DFT results

compound & space group & case & theory & remark & result \\
\hline
monoclinic CoRuSi₂ & P2₁ & -1% biaxial strain in the (001) plane & PBEsol & doubtful: the average over energy may be far from the value at the Fermi level itself, and can even change the other way & density of electronic states g(E) within roughly 0.2 eV on either side of the Fermi level 0.673 states/eV per atom; spin polarization around the Fermi energy -9.55 % \\
orthorhombic InNiCoZr₂ & Cmmm & +1.5% biaxial strain in the (001) plane, other dimensions held & PBEsol & - & density of electronic states g(E) within roughly 0.2 eV on either side of the Fermi level 0.689 states/eV per atom; E(ε) − E(0) 6.896 meV per atom; average in-plane normal stress (+ tensile, − compressive) 4.480 GPa \\